Computed values

| formula | space group | case | functional | result |
|---|---|---|---|---|
| V6Pd2CuAu | Amm2 | -3% uniaxial strain along [001] | r2SCAN+SOC | average volume per atom 13.7 Å3/atom |
| GeSiCSn | Cc, #9 | at 5 GPa | r2SCAN | average volume per atom 17.1 Å3/atom |
| LaCuSnS3 | P21/m, #11 | - | WC | theoretical VBM–CBM gap 1.21 eV |
| YInO2S | P4mm, #99 | - | r2SCAN | theoretical VBM–CBM gap 2.60 eV |